DFT results

crystal  case  method  remark  result
monoclinic hafnium(IV) oxide  defect pair of substitutional carbon on the oxygen site and substitutional lanthanum on the hafnium site, O site surrounded by 3 Hf atoms averaging 2.08 Å away, m_tot(q = +3) = 0 μB, m_tot(q = +2) = 1 μB  HISS  it has rearranged away from the named sites; such values missed their lab check  E(q = +3, Req of q = +2) − E(q = +3, Req of q = +3) 1.64 eV; SHR in charge state +3, from the geometry of charge state +2 39; effective phonon frequency ħΩ for charge state +3 in the +3/+2 configuration coordinate diagram 38 meV; E(q = +2, Req of q = +3) − E(q = +2, Req of q = +2) 1.44 eV; SHR in charge state +2, from the geometry of charge state +3 33; effective phonon frequency ħΩ for charge state +2 in the +3/+2 configuration coordinate diagram 39 meV
gallium monoarsenide  defect pair of substitutional beryllium on the gallium site and a vacancy on the arsenic sublattice, total magnetic moment 0 μB for q = 0 and 1 μB for q = -1, metastable configuration at q = 0  DD-r²SCAN  one charge is never the lowest (negative U); such values missed their lab check  E(q = 0, Req of q = -1) − E(q = 0, Req of q = 0) 0.38 eV; SHR in charge state 0, from the geometry of charge state -1 32; effective phonon frequency ħΩ for charge state 0 in the 0/-1 configuration coordinate diagram 12 meV; E(q = -1, Req of q = 0) − E(q = -1, Req of q = -1) 0.50 eV; SHR in charge state -1, from the geometry of charge state 0 39; effective phonon frequency ħΩ for charge state -1 in the 0/-1 configuration coordinate diagram 13 meV